Cu10Zn (space group C2/m) by r²SCAN -> ε″ (interband, 0.5 eV) 15, ε″ (interband, 0.75 eV) 4.1, ε″ (interband, 1 eV) 1.8, ε″ (interband, 1.25 eV) 0.96, ε″ (interband, 1.5 eV) 0.66, ε″ (interband, 2 eV) 5.6
ScAuAl (space group No. 62) by r²SCAN -> ε″ (interband, 3 eV) 9.5, ε″ (interband, 5 eV) 11